First-principles data

Task: estimate the HSE06 result for CdAs2 (I4122).
Answer: calculated energy gap 0.94 eV
Experiment gives CdAs2 (I4122) a band gap of 1.0 eV (298 K).

Task: estimate the PBEsol result for YPd (Cmcm).
Answer: density 7.505 g/cm3, mean distance to the closest neighbouring atom 2.872 Å, unit cell dimension a 3.688 Å, unit-cell edge length b 10.39 Å, length of lattice vector c 4.512 Å and mean bond length between the Pd site and its 9 nearest neighbours 2.932 Å

Task: estimate the PBEsol result for BaCuZnIn (R3m).
Answer: elastic-constant Debye temperature T$_D$ 194.6 K

Task: estimate the r2SCAN result for ordered Ba$_{0.5}$Sr$_{0.5}$ (Pm$\bar{3}$m).
Answer: atomic volume 60.9 Å³ per atom

Task: estimate the LDA result for Cu$_2$ZrCl$_6$ (R$\bar{3}$).
Answer: bulk modulus B 32 GPa

Q: What does revTPSS give for Ga$_2$Al$_2$TeS$_3$Se$_2$ (P1) (remark: doubtful: it includes the strain energy of another functional's geometry)?
A: The E$_{form}$ is -0.71 eV atom⁻¹.

Q: What does optPBE-vdW give for Ga4Al4TeSe7 (P3m1) (+2% uniaxial strain along [11-20])?
A: The E(ε) − E(0) is 2.379 meV atom⁻¹ and the stress along the uniaxial loading direction (positive for tension) is 1.426 GPa.

Task: estimate the HSE06 result for Mg3BN3 (P4/mmm) (-2% biaxial strain in the (001) plane).
Answer: calculated E$_g$ (direct) 1.710 eV

Q: What does PBEsol give for Sr$_3$Al$_2$SnGe (Imm2)?
A: The lowest ω$_{opt}$(Γ) (< 0 if imaginary) is 56.07 1/cm.

Q: What does PET-OMat-S (machine-learned potential) give for RbKCa$_2$As$_2$ (P4mm)?
A: The atomic volume is 35.0 Å³ per atom.

Task: estimate the LDA result for Cd2HgO3 (R-3m).
Answer: density of states within about 0.2 eV of the Fermi energy 0.153 states/eV per atom

Task: estimate the PBEsol result for CrIr$_5$ (Cmmm) (in the CrCu$_5$ lattice) (remark: without LO-TO splitting).
Answer: ω$_{max}$(Γ) 338 1/cm